Simulation summary

When Si on C's site near the interface of nitrided SiO2 on the polar faces of 4H-SiC (5.8 Å into the 4H-SiC from interface 2, the C face, (000-1), of 4H-SiC against nitrided SiO2, at a site bonded to 4 Si) is calculated with TASK (remark: one site in one model; one charge is only metastable; the same calculation in HSE06 missed its lab check), the thermodynamic transition level ε(+2/+1) relative to the 4H-SiC valence band maximum is -0.39 eV.
We ran r²SCAN on He at an interstitial site in titanium aluminide (TiAl) (space group P4/mmm) (another low-energy site, He with 2 Ti and 2 Al neighbors, 1.57 Å from the nearest ideal Ti lattice position) (remark: run without spin, though r2SCAN would give the crystal moments) and found that its lowest of the three local vibrational mode energies of He (host atoms fixed) is 54 meV, its energy quantum of the second-highest of the three localised helium vibrations with the host held fixed is 69 meV and its ħω_max of the three He modes (fixed host) is 98 meV.
When breakdown of CC(O)O already adsorbed on platinum (111) into CO<sub>2</sub>* and adsorbed C is calculated with rev-vdW-DF2, the C–C separation in the transition state of the bond undergoing scission is 1.69 Å, the magnitude of the imaginary frequency at the transition state in the rigid-slab approximation is 264 cm^-1, the net Bader charge of the adsorbate at the transition state is -0.49 e and the ZPE difference between transition state and initial state is -0.07 eV.
When monolayer SnS in the SnS-type structure (at +1% biaxial strain, in a form that is relaxed from a start with the two planes slid opposite ways, and the metals close together between the chalcogens, on the polar form's lattice) is calculated with PBEsol (remark: not checked against measurements), the relative energy (polar phase set to zero) is 415.66 meV per 4-atom cell.
When a Ge–Zn defect pair (Ge<sub>Al</sub>–Zn<sub>Al</sub>) in alpha-alumina (space group R-3c) (charge -1, spin 1/2, about C3 symmetry, nucleus: O with 4 Al at 1.83 to 2.00 Å, 4.24 Å from the atom with the most spin, mean of 3 alike) is calculated with r2SCAN on HSE06 geometries (remark: this charge is never the stable one), the e²qQ/h for ¹⁷O is 2.07 MHz and the net unpaired spin inside the atomic Voronoi polyhedron is 0.005 electrons.
When Zn on the Mo site in rhombohedral molybdenum disulfide is calculated with DD-RSH-CAM (remark: a charge may not be stable), the (2-/3-) charge transition level below the CBM is 0.03 eV.
When C on Si's site next to Ge on Si's site in β-Si3N4 (space group P63/m) (net spin 1 μB at charge +1 and 0 μB at charge 0, in a metastable form at charge 0) is calculated with HSE06, the (1+/0) charge transition level above the VBM is 0.59 eV and the (1+/0) charge transition level below the CBM is 5.17 eV.
We ran r²SCAN on an O atom (bonded to 2 In and 2 Zn; 2.81 Å from the defect) at an O vacancy holding one H (charge +1; as H on metal; the missing O was bonded to 2 In and 2 Zn; nearest metals Zn at 1.9 Å, In at 2.2 Å, In at 2.4 Å, Zn at 2.7 Å and Zn at 3.6 Å) in amorphous In-Zn oxide (In:Zn = 1:5) (remark: not checked against measurements; a learned potential made the glass; without the cell's charged background, about 0.2 eV higher per unit of positive charge; with the core hole its sign may differ) and found that its O 1s binding energy shift in the initial-state approximation, relative to the O mean in the pristine film is -0.16 eV and its initial-state O 1s core-level shift (CLS) from the same atom's binding energy in the pristine structure is 0.02 eV.
When gaseous Co(C2H4)2 (name: bis(ethylene)cobalt) is calculated with binary-encounter-Bethe (BEB) theory on G0W0 levels//ωB97X-D3(BJ) (remark: not checked against measurements; spin-contaminated), the electron-impact ionisation rate coefficient for Maxwellian electrons at kT = 2 eV is 9.8e-16 m³/s, the electron-impact ionisation rate coefficient for Maxwellian electrons at kT = 3 eV is 5.3e-15 m³/s, the electron-impact ionisation rate coefficient for Maxwellian electrons at kT = 5 eV is 2.7e-14 m³/s and the electron-impact ionisation rate coefficient for Maxwellian electrons at kT = 10 eV is 1.2e-13 m³/s.
When C on the O site in monoclinic gallium oxide (charge -1, spin 1/2, on the O site with 3 Ga at a mean 1.87 Å, about Cs symmetry, nucleus: O with 3 Ga at 1.84 to 1.95 Å, 2.77 Å from the atom with the most spin) is calculated with HSE06, the p contribution to the site's PAW-sphere spin magnetisation is 0.031 electrons.
We ran PBEsol on rescaled r2SCAN geometries on O at an interstitial site in niobium disilicide (NbSi<sub>2</sub>) (space group P6<sub>2</sub>22) (p(H<sub>2</sub>O) = p(H<sub>2</sub>) = 1 bar, assuming no compound formation) (remark: not checked against measurements) and found that its log₁₀ c<sub>eq</sub> (dissolved O atoms per host atom, T = 100 °C) is -30.6, its log₁₀ c<sub>eq</sub> (dissolved O atoms per host atom, T = 400 °C) is -18.0 and its log₁₀ c<sub>eq</sub> (dissolved O atoms per host atom, T = 800 °C) is -11.9.
When N on O's site next to N on O's site in rutile SnO2 (space group P42/mnm) (charge +1, spin 1/2, about C1 symmetry, nucleus: N with 1 N at 1.42 Å and 3 Sn at 2.14 to 2.23 Å, part of the defect, 1.42 Å from the atom with the most spin) is calculated with DD-PBE0 on HSE06 geometries (remark: this charge is never the stable one; the sign means little, as η is near 1), the ¹⁴N nuclear quadrupole coupling constant is 4.02 MHz.
When a surface Ga atom (bonded to H and 3 N; 0.1 Å above the adsorbate-free surface's top heavy atom) beside reacted SiH3(NiPr2) (split into C6H16NSi (on Ga and N) and H (on Ga)) on GaN(10-10) (clean surface) (at a coverage of 1.01/nm²) is calculated with PBEsol ΔSCF on r2SCAN+rVV10 geometries (remark: its lab check passed, but had no case like this; other products may be lower), the gallium 2p3/2 core-electron binding energy shift (ΔCEBE) from the same level in the substrate is 0.44 eV.
We ran LAK on r2SCAN geometries on an O atom (bonded to 1 In and 3 Zn at 1.94 to 2.16 Å) in amorphous In-Ga-Zn oxide (In:Ga:Zn = 4:1:1) (defect-free, quenched sample 6) (remark: such values missed their lab check; a learned potential made the glass) and found that its ¹⁷O quadrupole coupling constant (C_Q) is 2.33 MHz.
When the band of the symmetric C-H stretch of CH3 bonded to Si (3 modes per cell) at the reacting site after the step SiMe3(NMe2) → SiMe3* + NMe2* on ZrO<sub>2</sub>(-111) (monoclinic, clean surface) (cell area 1.3 nm²) is calculated with r2SCAN+rVV10 (remark: the product may have lower forms), the avg. bond length (stretching bonds) is 1.095 Å and the Cartesian spring constant between the bonded atoms along the internuclear axis is 29.8 eV/Å².
We ran r2SCAN+rVV10//rev-vdW-DF2 on Mo(N(CH3)2)4 adsorbed on Mo(110) precovered with 14.3 Zn per nm² (1.75 nm² cell) (remark: the same calculation in rev-vdW-DF2 missed its lab check on clean surfaces; an adsorbed state may be short-lived; it binds differently on the clean surface) and found that its change in adsorption energy relative to the clean surface (positive = weaker binding) is 3.29 eV.